According to WC, beta-GeTe has a computed smallest direct gap of 0.214 eV.